- Ta3Cl8, 2D sheet: DFT (PBEsol) mean distance to the nearest neighbour 2.456 Å, height between the outermost atoms 3.475 Å, lattice constant a 6.661 Å, mean distance from Cl to its 2 nearest neighbours 2.471 Å
- MgBi, (11-20) film, about 9 Å thick, with Zn for the outermost Mg: DFT (PBEsol) mean distance to the nearest neighbour 2.941 Å, height between the outermost atoms 6.807 Å, distance from a replaced site to the nearest atom of the rest of the film 2.888 Å